First-principles data

The (101) surface of tetragonal VMo4GeSi2 (space group I4/mcm) (4.3 Å thick film) was studied in DFT-r2SCAN, where its surface energy equals 2.08 J/m².